Formula; Space group; Case; Theory; Remark; Result
Si4W3; I4/mmm; -; PBEsol; -; mean atomic volume 13.7 A^3/atom
Ca2PbSb2; Immm; -; HISS; -; lowest ω_opt(Γ) (< 0 if imaginary) 63.88 cm⁻¹
Al4CuIr2Ni; Cmmm; -; r²SCAN+rVV10; -; density of states within about 0.2 eV of the Fermi energy 0.270 states/eV per atom
CaO4Y2; Fd-3m; -; PBEsol; -; mean atomic volume 15.5 A^3/atom
SSnTe; I212121; -; SG4; -; calculated band-gap energy 0.55 eV
Al3As5GaIn; Imm2; cell parameters taken from InGaAl3P5; r2SCAN; -; low-frequency dielectric constant 10.6
MoSe8Sn2W; P3m1; cell parameters taken from Sn2WMoS8; r²SCAN+rVV10; -; lowest ω_opt(Γ) (< 0 if imaginary) 17.70 cm⁻¹
AlAsIn3P2Sb; P1; -; PBEsol; -; enthalpy of formation -0.21 eV per atom
Au2CuSn; P4/mmm; -; PBEsol; -; Debye temperature ΘD from the average sound velocity 150.4 K
Pt2S2Te4Zr; P3m1; under 1.5 GPa pressure; r2SCAN; -; density of states within about 0.2 eV of the Fermi energy 0.382 states/eV per atom
Ir3O8W; Immm; -; r²SCAN+D3(BJ)-ATM; -; enthalpy of formation -1.27 eV per atom
Cd4Hg2S4SeTe; P1; +4.5% isotropic strain within the (001) plane; PBEsol; without LO-TO splitting; highest Γ-point phonon frequency 263 cm⁻¹